DFT results

Compound, Space group, Case, Functional, Result
Ag8CuIn3, P3m1, -, SevenNet-0 (machine-learned potential), volume 19.5 Å³ per atom
chalcopyrite CuAlSe2, -, (100) in-plane biaxial strain of +1.5%, LDA, electron effective mass 0.12 electron masses
AuAlTiSe4, "I-4, tetragonal", -, SCAN, formation energy -0.76 eV per atom
Li10Zn4O9, P42/nmc, +1.5% biaxial strain in the (001) plane, r2SCAN+D3(BJ)-ATM, theoretical smallest direct gap 2.907 eV